[r²SCAN+U] Co₃As₂O₈ in P2₁/c: O 2p orbital occupancy per atom = 5.1, normalized first moment of the occupied O 2p projected density of states about the VBM = -3.55 eV